{"compound": "Lu2Ge2O5", "space_group": "P-3m1", "method": "rev-vdW-DF2", "electron effective mass [m_e]": 0.37}
{"compound": "Ba2La2O5", "space_group": "P21/c", "system": "biaxially strained by -0.75% in the (001) plane", "method": "GGA-PBEsol", "remark": "doubtful", "electron effective mass [m_e]": 1.52}